[r2SCAN+rVV10] α-cristobalite SiO2(101) with 2.4 OSiMe3 and 2.4 OH per nm², band of the C-H stretch of CH3 bonded to Si (one mode per cell) at the reacting site after the step O-H* + HfCl4 → O-HfCl3* + HCl, 1.6 nm² cell (remark: one of several forms of this termination; the product may have lower forms): mean bond distance of the stretching bonds = 1.093 Å, Cartesian IFC between the bonded atoms in the bond direction = 30.3 eV/Å²